DFT results

Compound, Symmetry, Case, measured, Functional, Remark, Result
PdRb2H2, No. 139, -, -, TM, -, m_e* 0.33 m₀
ordered Cd2Sn0.5Ge0.5O4, No. 12, "biaxial ε_∥ = +0.5%, (010) plane", -, hybrid DFT (HSE06), -, lowest zone-center optical phonon frequency (negative if imaginary) 63.59 cm⁻¹
ordered Mg0.5Hg0.5S0.75Se0.25, No. 160, "(11-20) in-plane biaxial strain of -3%, no out-of-plane cell relaxation", -, hybrid DFT (HSE06), -, lowest zone-center optical phonon frequency (negative if imaginary) 18.91 cm⁻¹
BaLaCu2Ge2, P4mm, -, -, hybrid DFT (HSE06), -, elastic stiffness constant C33 43.08 GPa; elastic stiffness constant C44 22.76 GPa; ν_VRH 0.232; polycrystalline longitudinal elastic wave velocity v_l 3.472 km s⁻¹; polycrystalline transverse sound velocity 2.051 km s⁻¹; Θ_D (elastic) 234.9 K
SnPd2Li, No. 225, fixed ZrPd2Sn cell, -, DFT (r2SCAN), -, density of states within about 0.2 eV of the Fermi energy 0.429 states/eV per atom; ⟨v_F⟩ 8.395 10⁵ m/s
Al3Cu3SiSe8, No. 81, -, -, optPBE-vdW, doubtful, hole effective mass (harmonic mean over directions) 0.590 m₀
LaCu2SnGe, I4mm, -, -, DFT (PBEsol), -, cell volume per atom 19.3 Å3/atom
WS2, No. 194, fixed WSe2 cell, "unstrained WS2 (2H, P63/mmc): band gap 1.4 eV (bulk, indirect)", r2SCAN+rVV10, -, calculated band-gap energy 0.63 eV